DFT results

At the Boltzmann equation in PBEsol level, Mg<sub>4</sub>NiO<sub>5</sub> (space group R-3m, #166) (temperature: 300) (remark: without scattering by spins) shows an average phonon thermal conductivity at 300 K from Boltzmann transport with the PBEsol functional of 18.83 W m-1 K-1, a lowest directional κ<sub>L</sub> at 300 K from the PBEsol phonon Boltzmann transport equation of 11.28 W m-1 K-1 and a PBEsol-BTE phonon thermal conductivity anisotropy factor (maximum/minimum) at T = 300 K of 2.00.